Calculations on Ar trapped at a vacancy of W in WC in P-6m2 (Ar next to 6 C and 7 W) with r²SCAN yield a shortest Ar-C distance of 2.33 Å, a shortest Ar-W distance of 2.51 Å and a distance of Ar from the nearest ideal W site (a vacated one) of 0.30 Å.